DFT results

| Crystal | System | Functional | Remark | Result |
|---|---|---|---|---|
| the transition state of the gas-phase oxidative addition Ir(acac)(CO)2 + PH3 → IrH(acac)(PH2)(CO)2 | singlet path; acac: acetylacetonate | ωB97X-D3(BJ) | - | d(P–H) of the breaking bond 1.61 Å; P-H Mayer bond order (breaking bond) 0.65; distance between the Ir and P atoms of the bond being made 2.61 Å; Mayer bond order of the incipient Ir···P bond 0.43; distance between the Ir and H atoms of the bond being made 1.74 Å; Mayer bond order of the incipient Ir···H bond 0.36 |
| amorphous In-Zn mixed oxide with a molar In-to-Zn ratio of 5:1 | Zn atom (bonded to 4 O; 3.96 Å from the defect) at an O vacancy (charge +2; the missing O was bonded to 3 In; nearest metals In at 2.2 Å, In at 2.4 Å, In at 2.7 Å, Zn at 2.9 Å and In at 3.4 Å) | r²SCAN | such values missed their lab check; a learned potential made the glass | C_Q(⁶⁷Zn) 20.7 MHz; quadrupole asymmetry parameter η 0.65 |